First-principles data

Q: What does HSE06 hybrid DFT give for SrSbS4 (space group P-1) ((001) biaxial strain, ε = +1.5%)?
A: The calculated E_g is 1.85 eV.

Task: estimate the r2SCAN meta-GGA result for Co5PtCu (space group I4mm) (in the unit cell of Co5NiCu).
Answer: calculated E_g 0.00 eV

Task: estimate the HSEsol result for AuAlSiO4 (space group I-4).
Answer: calculated E_g 2.28 eV

Task: estimate the rSCAN result for AgCu2Al (space group Pm) (+1.2% uniaxial strain along [010]).
Answer: calculated E_g 0.00 eV

Q: What does HSE06 hybrid DFT give for Fe5Pd (space group P-3m1)?
A: The calculated E_g is 0.00 eV.

Q: What does DFT-LDA give for C14H10N4O4 (space group P-1) (at 0.5 GPa)?
A: The calculated E_g is 2.42 eV.

Task: estimate the DFT (PBEsol) result for PdAuSn6 (space group R-3).
Answer: calculated E_g 0.00 eV

Q: What does r2SCAN meta-GGA give for SrCaAgMg (space group P-1)?
A: The calculated E_g is 0.00 eV.

Task: estimate the DD-PBE0 result for ordered In0.5Al0.5Cl3 (space group C2) (uniaxially strained by +1.5% along [100], zero transverse strain).
Answer: calculated E_g 6.57 eV

Task: estimate the PBEsol+DMFT result for Ni7Pd9 (space group I4/mmm).
Answer: calculated E_g 0.00 eV

Task: estimate the r2SCAN meta-GGA result for La2Lu2In2O (space group I4/mmm).
Answer: calculated E_g 0.00 eV

Q: What does HSE06 hybrid DFT give for W2MoSiC4 (space group P3m1) ((0001) biaxial strain, ε = -2%)?
A: The calculated E_g is 0.00 eV.

Q: What does v2-sregTM give for BaCuTe2 (space group P4/nmm) ((001) biaxial strain, ε = +1%)?
A: The calculated E_g is 0.00 eV.

Task: estimate the DFT (PBEsol) result for RhN2 (space group Pnnm) (+0.8% uniaxial strain along [010]).
Answer: calculated E_g 0.00 eV

Q: What does OFR2 give for Co2NiSiO4 (space group Fmm2)?
A: The calculated E_g is 0.27 eV.

Q: What does HISS give for Ni8As2P (space group C2/m) ((001) biaxial strain, ε = -1.6%)?
A: The calculated E_g is 0.00 eV.